{"formula": "W", "sg": "Im-3m", "case": "B atoms dispersed at random in the lattice interstices, defect-to-lattice-site ratio 6.0:100", "xc": "PBEsol", "typical B–B nearest-neighbor distance [Å]": 4.12, "typical dNN(B→W) [Å]": 2.00, "typical W–W nearest-neighbor distance [Å]": 2.67}